At the LDA level, Co3Ni2Si10 in C2/m (+1% [001] uniaxial strain) shows a DOS within ~0.4 eV of EF of 0.218 states/eV per atom.
According to SCAN, Hf5ZrN6 in P4/mmm has a DOS within ~0.4 eV of EF of 0.288 states/eV per atom.
At the PBE level, NbIrGe in Pnma (+0.75% isotropic strain within the (001) plane) shows a DOS within ~0.4 eV of EF of 0.495 states/eV per atom, an E_strained − E_unstrained of 1.821 meV atom⁻¹ and a direction-averaged in-plane stress σip (positive for tension) of 2.604 GPa.
At the rev-vdW-DF2 level, Sn3Pb3C4Ge2 in P3m1 shows a DOS within ~0.4 eV of EF of 0.235 states/eV per atom.
At the PBE level, Co3PtPd8Ni4 in R3m (P = 16 GPa) shows a DOS within ~0.4 eV of EF of 1.251 states/eV per atom, a spin polarisation of the electronic states near the Fermi level of -51.73 % and a maximum site-projected spin moment of 1.902 μB.
At the PBE level, YBi2 in Cmce (applied [001]–[100] shear of +3.6%) shows a DOS within ~0.4 eV of EF of 0.429 states/eV per atom, an E_strained − E_unstrained of 1.357 meV atom⁻¹ and a shear stress component of 0.261 GPa.
According to r²SCAN+D3(BJ), AuCuSn2 in P3m1 (-2% [0001] uniaxial strain) has a DOS within ~0.4 eV of EF of 0.314 states/eV per atom.
According to PBE, GeSi7C7Sn in P3m1 (+1% uniaxial strain along [0001], other dimensions held) has a DOS within ~0.4 eV of EF of 0.143 states/eV per atom.
At the revPBE level, Sr3NbRu2O9 in Cmmm (+2% isotropic strain within the (001) plane) shows a DOS within ~0.4 eV of EF of 0.384 states/eV per atom, a spin polarisation of the electronic states near the Fermi level of -24.83 % and a maximum site-projected spin moment of 0.852 μB.
At the PBEsol level, Au2CuSn3 in P-3m1 (+1% uniaxial strain along [1-100]) shows a DOS within ~0.4 eV of EF of 0.345 states/eV per atom, an E_strained − E_unstrained of 0.410 meV atom⁻¹ and a longitudinal stress in uniaxial tension (+) or compression (−) of 0.679 GPa.
At the LAK level, WCu5 in P6322 (P = 9 GPa) shows a DOS within ~0.4 eV of EF of 0.556 states/eV per atom.
At the SCAN level, NbZr2GeO8 in Pmm2 shows a DOS within ~0.4 eV of EF of 0.199 states/eV per atom.
According to revTPSS, molybdenum monocarbide (MoC) in P63/mmc (remark: doubtful: the average over energy may be far from the value at the Fermi level itself, and can even change the other way) has a DOS within ~0.4 eV of EF of 0.355 states/eV per atom.
At the RPBE level, ordered YRuGe0.5Si0.5 in Pmn21 shows a DOS within ~0.4 eV of EF of 0.676 states/eV per atom.
At the PBEsol level, IrNiSi2 in Pmm2 shows a DOS within ~0.4 eV of EF of 0.312 states/eV per atom.
According to PBE, AuAg9InBi in Pm has a DOS within ~0.4 eV of EF of 0.277 states/eV per atom.
At the r²SCAN level, SnSi5C3Ge3 in Pm shows a DOS within ~0.4 eV of EF of 0.206 states/eV per atom.
According to LDA, Zr4Cr3N7 in C2/m (ε = -3% along [100], all other strain components zero) has a DOS within ~0.4 eV of EF of 0.333 states/eV per atom, a spin polarisation of the electronic states near the Fermi level of 0.21 % and a maximum site-projected spin moment of 2.691 μB.
According to PBEsol, IrPt in R-3m (lattice parameters set to IrCo values) has a DOS within ~0.4 eV of EF of 0.920 states/eV per atom.
According to r²SCAN, Ti6CN5 in C2/m (+1% isotropic strain within the (100) plane) has a DOS within ~0.4 eV of EF of 0.356 states/eV per atom, an E_strained − E_unstrained of 3.364 meV atom⁻¹ and a direction-averaged in-plane stress σip (positive for tension) of 5.811 GPa.
According to r²SCAN+SOC, ordered Ta0.5Nb0.5N in P-6 (applied [11-20]–[1-100] shear of +2.25%) has a DOS within ~0.4 eV of EF of 0.114 states/eV per atom.
According to PBEsol, Ti2B in Fd-3m (lattice parameters set to Ti2C values) has a DOS within ~0.4 eV of EF of 0.896 states/eV per atom.
According to PBE, iron monoantimonide (FeSb) in P63/mmc (remark: doubtful) has a DOS within ~0.4 eV of EF of 1.285 states/eV per atom.
At the PBEsol level, MnCoPt in I4mm (+0.5% isotropic strain within the (100) plane) shows a DOS within ~0.4 eV of EF of 1.189 states/eV per atom, a maximum site-projected spin moment of 2.864 μB, an E_strained − E_unstrained of -0.123 meV atom⁻¹ and a direction-averaged in-plane stress σip (positive for tension) of -0.117 GPa.
According to optB88-vdW, HfTiVN3 in P-3m1 has a DOS within ~0.4 eV of EF of 0.561 states/eV per atom.
According to PBE, Mo9PtNiCu in P4mm (+0.8% biaxial strain in the (001) plane) has a DOS within ~0.4 eV of EF of 0.765 states/eV per atom.
According to PBEsol, Ba3IrMn2O9 in R3m ((0001) in-plane biaxial strain of -4.5%, no out-of-plane cell relaxation) (remark: doubtful) has a DOS within ~0.4 eV of EF of 0.296 states/eV per atom and a spin polarisation of the electronic states near the Fermi level of -37.58 %.
According to PBEsol, PdNi6AgIn4 in Pmm2 has a DOS within ~0.4 eV of EF of 0.760 states/eV per atom.
According to MS2, Ga3N2P in P3m1 has a DOS within ~0.4 eV of EF of 0.043 states/eV per atom.
At the PBE level, CoNi4Si10 in I4/mmm (-0.5% biaxial strain in the (001) plane) shows a DOS within ~0.4 eV of EF of 0.251 states/eV per atom, an E_strained − E_unstrained of 0.389 meV atom⁻¹ and a direction-averaged in-plane stress σip (positive for tension) of -0.595 GPa.
According to r²SCAN, PdCrO2 in C2/m (remark: doubtful: the average over energy may be far from the value at the Fermi level itself, and can even change the other way) has a DOS within ~0.4 eV of EF of 0.177 states/eV per atom.
At the vdW-DF2 level, ordered Ba0.5Ca0.5Si2 in C2221 (+2.25% isotropic strain within the (010) plane) shows a DOS within ~0.4 eV of EF of 0.211 states/eV per atom.